First-principles data

r²SCAN gives an N vacancy plus H close to the interface between Si3N4 and a polar face of GaN (1.4 Å into the GaN from interface 1, the Ga face, (0001), of GaN against Si3N4) (remark: one site in one model; the passivant doesn't stay bonded at the defect; its depth differs with its charge; not checked against measurements) an Eb,H (positive if bound) w.r.t. interstitial H 4.9 Å into GaN at EF = EV(GaN) of 0.80 eV and a binding energy of H (positive for bound) referenced to the H interstitial 4.9 Å deep in GaN, EF at midgap of GaN of 0.80 eV.